First-principles data

* ScIrPd in Imma: rSCAN DOS within ~0.2 eV of E_F 0.863 states/eV per atom
* MoNbRu6 in No. 123, (001) biaxial strain, ε = +3%: LAK DOS within ~0.2 eV of E_F 1.004 states/eV per atom